Simulation summary

Q: What does DFT (r2SCAN) give for KTl3F6 in P21/c?
A: The K 3p orbital occupancy per atom is 6.0, the normalized first moment of the occupied K 3p projected density of states about the VBM is -10.58 eV, the Tl 6s orbital occupancy per atom is 1.4, the normalized first moment of the occupied Tl 6s projected density of states about the VBM is -2.38 eV, the Tl 6p orbital occupancy per atom is 0.5 and the normalized first moment of the occupied Tl 6p projected density of states about the VBM is -2.85 eV.

Task: estimate the r2SCAN+rVV10 result for BaZnMnSe3 in Cmcm.
Answer: Ba 5p orbital occupancy per atom 6.0, normalized first moment of the occupied Ba 5p projected density of states about the VBM -13.07 eV, Zn 3d orbital occupancy per atom 10, normalized first moment of the occupied Zn 3d projected density of states about the VBM -7.06 eV, Mn 3d orbital occupancy per atom 5.3 and normalized first moment of the occupied Mn 3d projected density of states about the VBM -2.90 eV

Q: What does DFT (r2SCAN) give for ScHfAu2Ga2 in P-6m2?
A: The Sc 3d orbital occupancy per atom is 1.8, the occupied Sc 3d band centre relative to E_F is -2.22 eV, the Hf 5d orbital occupancy per atom is 3.1, the occupied Hf 5d band centre relative to E_F is -2.65 eV, the Au 5d orbital occupancy per atom is 9.5 and the occupied Au 5d band centre relative to E_F is -5.48 eV.

Q: What does DFT (r2SCAN) give for Sr2Ni3IrSb4 in P-4m2?
A: The Sb 5p orbital occupancy per atom is 3.8 and the occupied Sb 5p band centre relative to E_F is -3.73 eV.

Q: What does r2SCAN+rVV10 give for C26H24CoN10O4S4 in P-1?
A: The N 2p orbital occupancy per atom is 3.3, the normalized first moment of the occupied N 2p projected density of states about the VBM is -4.84 eV, the H 1s orbital occupancy per atom is 0.5, the normalized first moment of the occupied H 1s projected density of states about the VBM is -7.24 eV, the S 3p orbital occupancy per atom is 4.0 and the normalized first moment of the occupied S 3p projected density of states about the VBM is -3.87 eV.

Task: estimate the r2SCAN+rVV10 result for RbAgPuSe3 in Cmcm.
Answer: Rb 4p orbital occupancy per atom 6.0, normalized first moment of the occupied Rb 4p projected density of states about the VBM -10.72 eV, Ag 4d orbital occupancy per atom 9.7, normalized first moment of the occupied Ag 4d projected density of states about the VBM -3.97 eV, Pu 6d orbital occupancy per atom 2.4 and Pu 5f orbital occupancy per atom 5.1

Task: estimate the DFT (r2SCAN) result for Zr3Al2 in P4/mbm.
Answer: Zr 4d orbital occupancy per atom 3.1, occupied Zr 4d band centre relative to E_F -1.29 eV, Al 3p orbital occupancy per atom 2.3 and occupied Al 3p band centre relative to E_F -2.05 eV

Task: estimate the r2SCAN+rVV10 result for C6H9NO4 in P212121.
Answer: N 2p orbital occupancy per atom 3.6 and normalized first moment of the occupied N 2p projected density of states about the VBM -4.93 eV